First-principles data

Within LDA, trigonal MoN (space group P3m1) is found to have a density of states within about 0.4 eV of the Fermi level of 0.555 states/eV per atom.
BeZn2Te2Se (space group Cm) was studied in HSE06, where its calculated band gap equals 2.28 eV.
monoclinic Ba2Zn3HgAl2Ge2 (space group C2) was studied in BLYP, where its density of states within about 0.4 eV of the Fermi level equals 0.318 states/eV per atom.
A neutral W self-interstitial (W_i) in tetragonal Cs2WClBr5 (space group I4mm) (36-atom cell) was studied in r2SCAN, where its density of states within about 0.4 eV of the Fermi level equals 0.741 states/eV per atom.
A (0001)-oriented surface of rhombohedral Ni (space group R-3m) (12.0 Å film) was studied in HISS, where its calculated band gap equals 0.00 eV. When bulk Ni (Fm-3m) is measured, the band gap is 0 eV (a metal, no gap).
Al on the Sn site (Al_Sn) in monoclinic ZrSnS2Se2 (space group Cc) (1 in 4) was studied in PBEsol, where its calculated gap between filled and empty levels equals 0.000 eV.
Within LDA, a (0001)-oriented surface of hexagonal TaSn2 (space group P6222) (12.3 Å film) (remark: doubtful: it includes the strain energy of another functional's geometry) is found to have a surface energy of 1.53 J/m2.
Within HSE06, Mn3Ga4 (space group R-3m) is found to have a calculated band gap of 0.00 eV.
Within HSE06, the (10-10) surface of Sc3RuCo2Sn3 (space group P-62m) (19.2 Å film) is found to have a density of states within about 0.2 eV of the Fermi level of 0.227 states/eV per atom, a spin polarisation near the Fermi level of 43.51 % and a largest spin moment on one atom of 1.711 μB.
Within rVV10, Sb on the S site (Sb_S) in trigonal NbMo3SSe7 (space group P3m1) (1 in 4) is found to have a substitution energy of 2.08 eV.
Within mBEEF, C on the Se site (C_Se) (3-fold site) in rhombohedral Bi2Se3 (8.33% C) (remark: doubtful: the moment doesn't fit the electron count, so bands are partly filled on this k-mesh) is found to have a calculated widest gap near the Fermi level of 0.325 eV and a calculated gap between filled and empty levels of 0.000 eV. Experiment gives undoped Bi2Se3 (tetradymite, R-3m) a band gap of 0.27 eV (298 K).
tetragonal YHfTiRh3 (space group I4/mmm) was studied in SevenNet-0 (machine-learned potential), where its volume equals 17.8 Å³/atom.
A (10-10)-oriented surface of hexagonal HfMoAs (space group P-62m) (18.3 Å film) was studied in SOGGA, where its work function equals 4.00 eV.
A neutral N interstitial (N_i) in trigonal MgLaPt (space group P31m) (27-atom cell) was studied in r2SCAN, where its largest shift of a host atom equals 0.262 Å.
triclinic GaAsS3Se (space group P1) was studied in r2SCAN, where its lattice constant a equals 5.677 Å, its lattice constant b equals 5.791 Å and its lattice constant c equals 6.075 Å.
Within OFR2, Mg on the Na site (Mg_Na) (next to 8 Na) in cubic Na5Li3 (space group Im-3m) (1 in 20) (remark: doubtful: the cell isn't fully relaxed) is found to have a density of states within about 0.4 eV of the Fermi level of 0.497 states/eV per atom.